Calculated properties

compound  functional  remark  breaking Mo-C bond distance at the TS [Å]  TS imaginary mode frequency with a frozen slab (absolute value) [cm⁻¹]  q_ads(TS), net Bader charge [e]  zero-point energy correction to the forward activation energy [eV]
the reaction Mo(CH2CHCH2)(Cp)* → Mo(CH2CHCH2)* + (Cp)* on Mo(321)  rev-vdW-DF2  the barrier may be too low, as DFT didn't follow the whole path; the barrier may be far too high, as the path may not begin at the reactant's lowest pose  3.19  17  -1.04  0.04
reaction MoH2(Cp)* → MoH2* + (Cp)* on Si-terminated tetragonal MoSi2(112)  rev-vdW-DF2  a much lower path may exist; the saddle is mainly another motion than the bond's breaking  2.66  156  -0.87  -0.11